transition-state theory on optB88-vdW//r2SCAN+rVV10 predicts that the reaction O-H* + Ru(tmm)(CO)3 → O-Ru(CO)3(tmm·H)* (Ru(tmm)(CO)3 = tricarbonyl(trimethylenemethane)ruthenium) at a full inhibitor layer of butanoic acid (bound by nPrCOOH + OH* → C4H7O2* + H2O; 3.4 per nm²), less one molecule per cell, on a-SiO2 (4.1 OH/nm²) (cell footprint 1.45 nm², gas pressure set to 10 Pa) (remark: not checked against measurements; an unconfirmed saddle; one patch of a glass that a learned potential made; the product can fall back, so it assumes a further step that takes 1 s; the slab has a lower form; with estimated vibrations) has a log10 of the net rate per site in s⁻¹, ignoring competing reactions (150 °C) of -3.9, a log10 of the net rate per site in s⁻¹, ignoring competing reactions (250 °C) of -5.7 and a log10 of the net rate per site in s⁻¹, ignoring competing reactions (350 °C) of -7.1.
transition-state theory on HSE06-D3(BJ)//r2SCAN+rVV10 gives the reaction RuCp2 → Ru(C5H5)* + C5H5* (RuCp2 = bis(cyclopentadienyl)ruthenium) on a-HfO2 (6.7 OH/nm²) (cell footprint 1.19 nm², gas pressure set to 10 Pa) (remark: r2SCAN+rVV10 missed its lab check on sticking probabilities; a higher saddle may lie on the way; a lower path may exist; crowded by its periodic images; one patch of a glass that a learned potential made; the product can fall back, so it assumes a further step that takes 1 s; the saddle covers only part of the step; the saddle may be that of another motion; with estimated vibrations) a log10 of the net rate per site in s⁻¹, ignoring competing reactions (150 °C) of -24.3, a log10 of the net rate per site in s⁻¹, ignoring competing reactions (250 °C) of -21.1, a log10 of the net rate per site in s⁻¹, ignoring competing reactions (350 °C) of -19.9 and a log10 of the net rate per site in s⁻¹, ignoring competing reactions (450 °C) of -19.0.
transition-state theory on ωB97M-V//r2SCAN+rVV10 predicts that the reaction Mo(CO)6 → Mo(CO)5* + CO at a full inhibitor layer of acetic acid (bound by AcOH + NH2* → C2H3O2* + NH3; 4.3 per nm²), less one molecule per cell, on NH2/NH-terminated amorphous Si3N4 (4.3 NH2/nm², 4.3 NH/nm²) (cell footprint 1.16 nm², gas pressure set to 10 Pa) (remark: not checked against measurements; its edge-sharing tetrahedra may be unusually reactive; one patch of a glass that a learned potential made; the slab has a lower form; with estimated vibrations) has a log10 of the net rate per site in s⁻¹, ignoring competing reactions (150 °C) of -6.7, a log10 of the net rate per site in s⁻¹, ignoring competing reactions (250 °C) of -5.6 and a log10 of the net rate per site in s⁻¹, ignoring competing reactions (350 °C) of -4.7.
transition-state theory on optB88-vdW//r2SCAN+rVV10 gives the reaction BuNH2 → C4H10N* + H* (by N-H scission; BuNH2 = butylamine) on a-Al2O3 (7.2 OH/nm²) (cell footprint 1.11 nm², gas pressure set to 10 Pa) (remark: r2SCAN+rVV10 missed its lab check on sticking probabilities; one patch of a glass that a learned potential made; the product can fall back, so it assumes a further step that takes 1 s; the slab has a lower form; with estimated vibrations) a log10 of the net rate per site in s⁻¹, ignoring competing reactions (150 °C) of -13.6, a log10 of the net rate per site in s⁻¹, ignoring competing reactions (250 °C) of -11.1, a log10 of the net rate per site in s⁻¹, ignoring competing reactions (350 °C) of -10.0 and a log10 of the net rate per site in s⁻¹, ignoring competing reactions (450 °C) of -10.5.
transition-state theory on optB88-vdW//r2SCAN+rVV10 gives the reaction SiMe3(NHSiMe3) → hmds* + H* (by N-H scission; SiMe3(NHSiMe3) = hexamethyldisilazane) on bare tungsten(110) (cell footprint 1.13 nm², gas pressure set to 10 Pa) (remark: r2SCAN+rVV10 missed its lab check on sticking probabilities; assumes that the H is carried off; with estimated vibrations) a log10 of the net rate per site in s⁻¹, ignoring competing reactions (150 °C) of -1.3, a log10 of the net rate per site in s⁻¹, ignoring competing reactions (250 °C) of -1.6, a log10 of the net rate per site in s⁻¹, ignoring competing reactions (350 °C) of -1.8 and a log10 of the net rate per site in s⁻¹, ignoring competing reactions (450 °C) of -2.0.
transition-state theory on rev-vdW-DF2//r2SCAN+rVV10 gives the reaction Mo(NtBu)2(NMe2)2 → Mo(NtBu)(NMe2)2* + NtBu* (Mo(NtBu)2(NMe2)2 = bis(tert-butylimido)bis(dimethylamido)molybdenum) at a full inhibitor layer of (dimethylamino)trimethylsilane (bound by SiMe3(NMe2) → SiC5H14N* + ½ H2; 2.0 per nm²) on bare molybdenum(110) (cell footprint 1.54 nm², gas pressure set to 10 Pa) (remark: not checked against measurements; from a constrained structure, not a true saddle; its electronic state is in doubt; the final products' energy is unknown; the inhibitors move aside, over an unknown barrier; with estimated vibrations) a log10 of the net rate per site in s⁻¹, ignoring competing reactions (150 °C) of -49.0, a log10 of the net rate per site in s⁻¹, ignoring competing reactions (250 °C) of -40.9 and a log10 of the net rate per site in s⁻¹, ignoring competing reactions (350 °C) of -35.3.
transition-state theory on rev-vdW-DF2//r2SCAN+rVV10 gives the reaction Ru(dmbd)(CO)3 → Ru(dmbd)(CO)2* + CO* (Ru(dmbd)(CO)3 = tricarbonyl(2,3-dimethylbutadiene)ruthenium) at a full inhibitor layer of acetylacetone (enol) (bound by Hacac → C5H7O2* + ½ H2; 3.4 per nm²) on clean TiN(100) (cell footprint 1.78 nm², gas pressure set to 10 Pa) (remark: not checked against measurements; from a constrained structure, not a true saddle; its electronic state is in doubt; the final products' energy is unknown; with estimated vibrations) a log10 of the net rate per site in s⁻¹, ignoring competing reactions (150 °C) of -46.2, a log10 of the net rate per site in s⁻¹, ignoring competing reactions (250 °C) of -37.9 and a log10 of the net rate per site in s⁻¹, ignoring competing reactions (350 °C) of -32.2.
transition-state theory on optB88-vdW//r2SCAN+rVV10 predicts that the reaction MoO2Cl2 → MoO2Cl* + Cl* at a full inhibitor layer of bis(dimethylamino)dimethylsilane (bound by SiMe2(NMe2)2 → SiC6H17N2* + ½ H2; 1.9 per nm²) on bare Ru(0001) (1.57 nm² cell, gas at 10 Pa) (remark: not checked against measurements; from a constrained structure, not a true saddle; the adsorbed precursor is ionized, so this holds only at about one per cell; the inhibitors move aside, over an unknown barrier; the top may be a constrained point on the way into the layer; with estimated vibrations) has a log10 of the net rate per site in s⁻¹, ignoring competing reactions (250 °C) of 4.2, a log10 of the net rate per site in s⁻¹, ignoring competing reactions (400 °C) of 3.6 and a log10 of the net rate per site in s⁻¹, ignoring competing reactions (550 °C) of 1.0.
transition-state theory on optB88-vdW//r2SCAN+rVV10 gives the reaction Ru(tmm)(CO)3 → Ru(tmm)(CO)2* + CO* (Ru(tmm)(CO)3 = tricarbonyl(trimethylenemethane)ruthenium) at a full inhibitor layer of ethanethiol (bound by EtSH → C2H5S* + ½ H2; 6.1 per nm²) on bare copper(111) (cell footprint 1.48 nm², gas pressure set to 10 Pa) (remark: not checked against measurements; a surface atom is drawn up, over an unknown barrier; no saddle was found; the product can fall back, so it assumes a further step that takes 1 s; the products lie above the transition state; with estimated vibrations) a log10 of the net rate per site in s⁻¹, ignoring competing reactions (150 °C) of -26.4, a log10 of the net rate per site in s⁻¹, ignoring competing reactions (250 °C) of -23.9 and a log10 of the net rate per site in s⁻¹, ignoring competing reactions (350 °C) of -22.1.